Calculated properties

CCSD(T)//ωB97X-D3(BJ) predicts that gaseous ZrF(NH2) (name: amidofluorozirconium) (remark: not checked against measurements) has an anion vertical detachment energy of 0.95 eV.

r2SCAN-D4//ωB97X-D3(BJ) predicts that gaseous WF2(OH) (name: difluoro(hydroxo)tungsten) (remark: not checked against measurements) has an anion vertical detachment energy of 1.10 eV.